compound & case & theory & remark & pKa at 25 °C \\
\hline
the aqueous equilibrium [Cu(HSO4)(H2O)3] ⇌ [Cu(SO4)(H2O)2]⁻ + H2O + H⁺ & ligand, in any protonation state: sulfate & r2SCAN-D4/SMD//B3LYP-D4 with 12 explicit outer waters & the same calculation in ωB97M-V/SMD missed its lab check; the method's mean absolute error on like measurements is 2.6 log units; a species often fell apart among outer waters & -1.3 \\